PBE gives 3C-silicon carbide [F$\bar{4}$3m, cubic] ([001]–[110] shear strain: +3%) an average nearest-neighbour interatomic distance of 1.880 Å, a shortest Si–X distance (X in the first shell) of 1.880 Å and a distance from Si to its farthest first-shell neighbor of 1.914 Å.

PBEsol gives WC-type niobium mononitride ([1$\bar{1}$00]–[11$\bar{2}$0] shear strain: +1.2%) an average nearest-neighbour interatomic distance of 2.211 Å, a shortest N–X distance (X in the first shell) of 2.211 Å and a distance from N to its farthest first-shell neighbor of 2.220 Å.

PBEsol predicts that MgGa2GeN4 [Pmm2] (+2% biaxial strain in the (001) plane, other dimensions held) has an average nearest-neighbour interatomic distance of 1.906 Å, a shortest N–X distance (X in the first shell) of 1.854 Å and a distance from N to its farthest first-shell neighbor of 2.136 Å.

r²SCAN predicts that ZnPbS$_2$ [P$\bar{4}$m2, tetragonal] (same cell size and shape as CdZnS$_2$) has an average nearest-neighbour interatomic distance of 2.349 Å and an avg. NN distance at the Pb site (4 neighbors) of 2.675 Å.